Calculated properties

Compound & Case & Method & Remark & Lowest-energy charge state with the Fermi level at the Al$_{0.25}$Ga$_{0.75}$N valence band edge [e] & Lowest-energy charge state with the Fermi level at the Al$_{0.25}$Ga$_{0.75}$N CBM [e] \\
\hline
H_i near the SiO$_2$/Al$_{0.25}$Ga$_{0.75}$N interface, both polar faces of Al$_{0.25}$Ga$_{0.75}$N & 1.5 Å inside a-SiO$_2$, from interface 1, the metal face (0001) of Al$_{0.25}$Ga$_{0.75}$N against SiO$_2$, bonded to 1 N in the +1 charge state and to 1 Al in the -1 state & HISS & one site in one model; shallow levels aren't counted; its depth differs with its charge & 1 & -1 \\
N on O's site near the interface of Al2O3 on Al0.25Ga0.75N(0001) & 2.9 Å into the amorphous Al2O3 from interface 2, the N face, (000-1), of Al0.25Ga0.75N against Al2O3, at a site bonded to 3 Al & HISS & one site in one model; shallow levels aren't counted; includes a wider rearrangement of the stack; a more oxidized form may be more stable; its depth differs with its charge & 3 & -1 \\